First-principles data

We ran PBE+D3(BJ) on a sheet of WSeTe (two layers, turned 180°, Te over W) (remark: doubtful) and found that its ionization potential is 5.3 eV. When a 2D slab of Sn1 Te2 Zn1 (two layers, parallel, Te over Zn) is calculated with HSEsol (remark: doubtful), the ionization potential is 6.2 eV. We ran PBE+D3 on a 2D slab of In1 Te1 (two layers, turned 180°, Te over Te) and found that its ionization potential is 5.2 eV. When a 2D slab of Mo1 S1 Te1 (two layers, parallel, S over Mo) is calculated with LDA (remark: doubtful), the ionization potential is 3.6 eV. We ran PBE+D3(BJ) on a sheet of WSSe (remark: doubtful) and found that its ionization potential is 5.8 eV. When a 2D slab of Bi1 Sb1 Te3 (two layers, turned 180°, Te over a deeper Te) is calculated with HSE06 (remark: doubtful), the ionization potential is 4.9 eV. When a 2D slab of Br1 N1 Zr1 is calculated with PBE+D3(BJ), the ionization potential is 6.3 eV. We ran HSE03 on a 2D slab of I2 Pb1 (two layers, parallel, I over I) and found that its ionization potential is 6.6 eV. We ran HSEsol on a 2D slab of Ga1 In1 Se1 Te1 (two layers, turned 180°, Te over Se) (remark: doubtful) and found that its ionization potential is 6.2 eV. We ran r2SCAN+rVV10 on a sheet of Bi2Te2S (two layers, turned 180°, Te over S) and found that its ionization potential is 5.4 eV. We ran r2SCAN on a 2D slab of As1 Br1 Zr1 (two layers, parallel, As over Br) (remark: doubtful) and found that its ionization potential is 4.8 eV. When a 2D slab of Bi1 S4 Sb1 Sn1 (two layers, turned 180°, S over a deeper S) is calculated with rev-vdW-DF2 (remark: doubtful), the ionization potential is 5.9 eV.